- single O adatom on clean GaAs(110): transition-state theory on HSE06//r2SCAN+rVV10 with r2SCAN+rVV10's prefactor (remark: the same calculation in r2SCAN+rVV10 missed its lab check on barriers; the saddle lies beneath the surface) single-path hopping rate in the second most favourable direction at 25 °C 2.6e-27 s⁻¹, single-path hopping rate in the second most favourable direction at 100 °C 2.3e-19 s⁻¹, single-path hopping rate in the second most favourable direction at 250 °C 2.5e-10 s⁻¹, single-path hopping rate in the second most favourable direction at 400 °C 2.6e-05 s⁻¹
- a single Sn adatom on Cu(110): transition-state theory on PBEsol with r2SCAN+rVV10's prefactor (remark: the same calculation in r2SCAN+rVV10 missed its lab check on barriers) single-path hopping rate in the second most favourable direction at 25 °C 6.7e-10 s⁻¹, single-path hopping rate in the second most favourable direction at 100 °C 1.4e-05 s⁻¹, single-path hopping rate in the second most favourable direction at 250 °C 1.2 s⁻¹, single-path hopping rate in the second most favourable direction at 400 °C 670 s⁻¹
- single Cr adatom on clean GaN(10$\bar{1}$0): transition-state theory on r2SCAN+rVV10 (remark: this method missed its lab check on barriers; a lower site may have been missed; the adatom is metastable, as it's lower once it enters or rearranges the surface; assumes that the spin changes freely along the path) single-path hopping rate in the second most favourable direction at 25 °C 1.9e-08 s⁻¹, single-path hopping rate in the second most favourable direction at 100 °C 0.00027 s⁻¹, single-path hopping rate in the second most favourable direction at 250 °C 15 s⁻¹, single-path hopping rate in the second most favourable direction at 400 °C 6200 s⁻¹